Computed values

r2SCAN+rVV10 predicts that a surface Mo atom (bonded to 10 Mo, and to 2 C of the adsorbate; 0.2 Å above the adsorbate-free surface's top heavy atom; one of 2 alike) beside intact adsorbed MgCp2 on clean Mo(110) surface (coverage = 0.89/nm2) (remark: partly dissociated, with a bond stretched by over 18%) has a lower end of the Mo–Mo bond-length range of 2.67 Å, a maximum Mo–Mo bond length of 3.22 Å, a distance from Mo to the nearest C atom of the adsorbate of 2.31 Å and a d_max(Mo–C_ads) of 2.53 Å.